First-principles data

Task: estimate the r2SCAN+rVV10 result for the reaction H2Se(g) → SeH* + H* (dissociative adsorption; SeH goes to the Ga atom and H to the P atom) at two bonded surface atoms (bare Ga and bare P) on clean (110) GaP (simulation cell of area 1.25 nm²).
Answer: length of the newly formed Se–Ga bond in the product 2.36 angstrom and length of the newly formed H–P bond in the product 1.41 angstrom